compound	symmetry	case	functional	remark	mean radial shift ⟨Δr⟩ of the defect's first neighbours (negative if inward) [Å]	maximum change in position of a host atom [Å]
MnSeO4	Cmcm	neutral antisite Mn on the Se sublattice, 36-atom simulation cell	GGA-PBEsol	not the ground state	0.034	0.114
Au5Cd8	I-43m	neutral Cd-on-Au antisite (13-fold site), 26-atom cell	GGA-PBE	-	0.041	0.158
Cd3S2Se	P3m1	neutral antisite S on the Se sublattice, 24-atom simulation cell	GGA-PBE	-	-0.080	0.102
ordered AlAs0.25P0.75	P-43m	neutral antisite Al on the P sublattice, 32-atom simulation cell	GGA-PBEsol	-	0.158	0.221
NbTaSi2C4	P3m1	neutral antisite Nb on the Si sublattice (site 1 of 2), 32-atom simulation cell	GGA-PBEsol	-	0.126	0.151
Al5Cu2PtCo2	P4mm	neutral Al-site vacancy (site 1 of 5), 40-atom simulation cell	GGA-PBEsol	-	-0.067	0.211
TiHfSO	P3m1	neutral O-site vacancy, 36-atom simulation cell	GGA-PBEsol	-	0.025	0.066
AlTi2N	P63/mmc	neutral antisite Al on the Ti sublattice, 32-atom simulation cell	r²SCAN	-	-0.040	0.041
CoAs	Pnma	neutral As-site vacancy, 32-atom simulation cell	GGA-PBE	-	0.104	0.145
β-GaS	-	neutral antisite Ga on the S sublattice, biaxial ε∥ = +0.8% on (0001), 32 atoms/cell	PBE+D3(BJ)	-	-0.030	0.048
Al5ScN6	Cm	neutral N-site vacancy (site 2 of 6), 36-atom simulation cell	GGA-PBEsol	-	-0.077	0.135
PtMo	P-6m2	neutral antisite Pt on the Mo sublattice, biaxial ε∥ = -1% on (0001), 36 atoms/cell	GGA-PBEsol	-	0.006	0.036
Mg3Cu3As4	P-43m	neutral Mg vacancy, 40-atom cell	GGA-PBE	-	-0.170	1.104
ScSi2TaO8	I-4m2	neutral Ta vacancy, 48-atom cell	GGA-PBE	-	0.200	0.325
HgCd5S6	Pm	neutral Cd-site vacancy (site 3 of 5), 24-atom simulation cell	GGA-PBEsol	-	-0.114	0.204
PtIrHf2Si2	Pmc21	neutral Si-site vacancy (site 2 of 2), 24-atom simulation cell	r²SCAN	-	-0.084	0.221